Simulation summary

Mg$_{3}$La$_{3}$Pt$_{2}$Pd (P$\bar{6}$2m) by r²SCAN => cell parameter a 7.703 Å, lattice parameter c 4.140 Å, ρ 7.698 g/cm3, nearest-neighbor distance averaged over all atoms 2.926 Å, minimum first-shell coordination distance d$_{min}$ of Mg 2.749 Å, largest Mg–ligand distance in the first coordination shell 3.488 Å
In$_{3}$GaP$_{3}$Sb (Cm), uniaxially strained by +3% along [010] by PET-OMAD-S (machine-learned potential) => V/N 26.3 Å3/atom
SrAsH (R3m), +1.5% biaxial strain in the (0001) plane, other dimensions held by GGA-PBEsol => threshold energy for strong absorption (10 per micrometer) 1.719 eV, power reflection coefficient at 589 nm 33.49 %, optical constant n at 589 nm 3.489, extinction coefficient at 589 nm 0.912, optical constant n at 193 nm 1.619, extinction coefficient at 193 nm 1.957
BaSrMg$_{5}$Cu$_{5}$ (Pmmm) by PET-OMat-S (machine-learned potential) => V/N 21.7 Å3/atom
In2STe2 (Imm2) by PET-OMAD-S (machine-learned potential) => isotropic shear modulus μ (Hill approximation) 13.62 GPa, E$_{Hill}$ 33.65 GPa, Voigt-Reuss-Hill Poisson ratio ν$_{VRH}$ 0.235, isotropic aggregate V$_{P}$ 2.696 km/s, polycrystalline shear wave velocity 1.587 km/s, Θ$_{D}$ (elastic) 165.4 K
AgC$_{6}$F$_{5}$ (Cmcm), under +1.12% shear between [001] and [100] by GLLB-SC => average electron effective mass 1.65 m_e
Co$_{2}$PdFe$_{2}$ (C2/m) by GGA-PBEsol => V/N 11.8 Å3/atom
C15 ZrCr2 (Fd-3m) by GGA-PBEsol => electronic density of states near the Fermi level (within about 0.2 eV) 0.670 states/eV per atom, isotropic shear modulus μ (Hill approximation) 54.77 GPa, E$_{Hill}$ 150.2 GPa, c$_{11}$ 264.5 GPa, c$_{12}$ 159.2 GPa, c$_{44}$ 56.23 GPa
L12 Fe$_{3}$Ga, uniaxially strained by -0.75% along [111] by PBEsol+DMFT => max. long-lived d moment (PM state) 1.643 μB, largest unscreened (instantaneous) d-shell local moment 2.251 μB
C$_{5}$FeTe$_{5}$ (C2/c) by rVV10 => lowest Γ-point phonon frequency excluding acoustic modes (imaginary reported as negative) 12.26 cm⁻¹
ordered Pd$_{4}$Se$_{0.5}$S$_{0.5}$ (P$\bar{4}$), uniaxially strained by -0.8% along [100] by BEEF-vdW => electronic density of states near the Fermi level (within about 0.2 eV) 0.501 states/eV per atom
Sn$_{3}$Pb$_{3}$S$_{2}$Te$_{4}$ (Pm) by HSE => calculated energy band gap 0.32 eV
Nb$_{2}$V$_{3}$N$_{5}$ (P$\bar{6}$m2) by PET-OMat-S (machine-learned potential) => V/N 9.7 Å3/atom
ordered GaSe$_{0.75}$S$_{0.25}$ (P6$_{3}$mc), 4.5 GPa by rev-vdW-DF2 => V/N 21.7 Å3/atom
Sc$_{2}$CoNiZn$_{2}$ (Pmna) by r²SCAN => electronic density of states near the Fermi level (within about 0.4 eV) 0.731 states/eV per atom, energy relative to the Pmma ordering -0.666 meV/atom
Ag$_{2}$CoAl$_{3}$ (P4/mmm) by PBEsol+SOC => net spin moment 0.11 μ_B/atom